YPd6Sb4 (P-6m2), P substituting for Sb (6-fold site), 1 in 12 by PET-MAD-S 1.6 (machine-learned potential) => substitutional energy -0.2 eV
Sr2Zn2As3 (C2/m), cadmium atom occupying a zinc lattice site (CdZn) (site 1 of 2), 1 out of 12 by N12 (remark: doubtful: it includes the strain energy of another functional's geometry) => substitutional energy 0.2 eV
Ru2PtNiAl4 (P4/mmm), Co substituting for Ni, 1 in 4 by PBEsol => substitutional energy 0.4 eV
Sr2CaAg2Al7 (C2/m), zinc atom occupying an aluminum lattice site (ZnAl) (6-fold site), 1 out of 21 by PET-MAD-S 1.6 (machine-learned potential) => substitutional energy 0.1 eV
LaScC (Pmmn), barium atom occupying a lanthanum lattice site (BaLa), 1 out of 12 by SevenNet-l3i5 (machine-learned potential) (remark: doubtful: it relaxed to a cell whose proportions differ from the given one's by over 8%) => substitutional energy 0.4 eV
MgAl2Se4 (I-42m), phosphorus atom occupying a selenium lattice site (PSe), 1 out of 20 by r²SCAN+D4 (remark: doubtful: it includes the strain energy of another functional's geometry) => substitutional energy 2.1 eV
TiV5 (C2/m), hafnium atom occupying a titanium lattice site (Hf(Ti)), 1 out of 4 by PET-OMAD-S (machine-learned potential) => substitutional energy 0.4 eV
CaNb3O8 (P1), zirconium atom occupying a niobium lattice site (ZrNb) (site 3 of 3), 1 out of 9 by HSE06 => substitutional energy -3.4 eV